Calculated properties

Re3Si4 in No. 139, at 16 GPa
functional: r²SCAN
mean density of states in a window of roughly ±0.2 eV centred on EF: 0.353 states/eV per atom

GaBAsSb in No. 25, at 1.5 GPa
functional: r²SCAN
mean density of states in a window of roughly ±0.2 eV centred on EF: 0.028 states/eV per atom

In4CuPt in No. 97
functional: HSE
remark: doubtful
mean density of states in a window of roughly ±0.2 eV centred on EF: 0.327 states/eV per atom

Rh2In2Sn in P-3m1
functional: r²SCAN
mean density of states in a window of roughly ±0.2 eV centred on EF: 0.410 states/eV per atom
intraband plasma frequency ωp (isotropic average): 5.371 eV
bare in-plane plasma frequency ωp,ab: 5.775 eV
c-axis Drude plasma frequency: 4.453 eV
product of resistivity and electron mean free path, averaged over directions: 12.53 10⁻¹⁶ Ω m²
in-plane ρ0 × λ (⊥ c): 10.91 10⁻¹⁶ Ω m²

Cr2AlB in P63/mmc, +0.8% uniaxial strain along [11-20]
functional: HSE
mean density of states in a window of roughly ±0.2 eV centred on EF: 0.195 states/eV per atom
E(ε) − E(0): -0.137 meV per atom
uniaxial tensile stress (negative in compression): 0.392 GPa

FeCuN in P4/nmm, at 8 GPa
functional: r²SCAN
mean density of states in a window of roughly ±0.2 eV centred on EF: 0.489 states/eV per atom
spin polarization ratio near the Fermi energy: -11.00 %
maximum site-projected spin moment: 3.062 μB

FeMn2Ta3 in No. 123
functional: GGA-PBEsol
mean density of states in a window of roughly ±0.2 eV centred on EF: 0.558 states/eV per atom
spin polarization ratio near the Fermi energy: 51.89 %
arithmetic mean of the Voigt and Reuss shear moduli: 101.7 GPa
polycrystalline Young's modulus (Hill): 269.3 GPa
elastic tensor component C11: 449.1 GPa
elastic tensor component C12: 149.8 GPa

FeCa4 in No. 221
functional: DFT-LDA
mean density of states in a window of roughly ±0.2 eV centred on EF: 1.199 states/eV per atom
spin polarization ratio near the Fermi energy: -41.01 %
maximum site-projected spin moment: 2.218 μB

Au3Si in No. 140, at the lattice parameters of Ir3Si
functional: DFT-LDA
mean density of states in a window of roughly ±0.2 eV centred on EF: 0.363 states/eV per atom

NbSc2B6 in No. 191
functional: AM05
mean density of states in a window of roughly ±0.2 eV centred on EF: 0.180 states/eV per atom

Al4Ni2TaTi in No. 25, uniaxially strained by -3% along [001]
functional: GGA-PBEsol
mean density of states in a window of roughly ±0.2 eV centred on EF: 0.812 states/eV per atom
E(ε) − E(0): 7.882 meV per atom
uniaxial tensile stress (negative in compression): -5.368 GPa

Au3Ag2 in C2/m, +2.4% biaxial strain in the (001) plane, other dimensions held
functional: r²SCAN
mean density of states in a window of roughly ±0.2 eV centred on EF: 0.258 states/eV per atom
E(ε) − E(0): 15.87 meV per atom
half-trace of the in-plane stress tensor (compression negative): 5.626 GPa

SrPdAu4 in P-6m2
functional: HSE
mean density of states in a window of roughly ±0.2 eV centred on EF: 0.262 states/eV per atom
arithmetic mean of the Voigt and Reuss shear moduli: 39.38 GPa
polycrystalline Young's modulus (Hill): 104.7 GPa
elastic tensor component C11: 152.1 GPa
elastic tensor component C12: 71.64 GPa
elastic tensor component C13: 72.09 GPa

Cu4ZnZr in No. 216
functional: OFR2
mean density of states in a window of roughly ±0.2 eV centred on EF: 0.262 states/eV per atom

Al2NP in No. 115, -2.4% [100] uniaxial strain, lateral dimensions fixed
functional: r²SCAN
remark: doubtful: the average over energy may be far from the value at the Fermi level itself, and can even change the other way
mean density of states in a window of roughly ±0.2 eV centred on EF: 0.080 states/eV per atom

Ru4Mo3V in No. 187
functional: PBEsol+SOC
mean density of states in a window of roughly ±0.2 eV centred on EF: 1.102 states/eV per atom
maximum site-projected spin moment: 0.543 μB
maximum on-site orbital magnetic moment (absolute value): 0.014 μB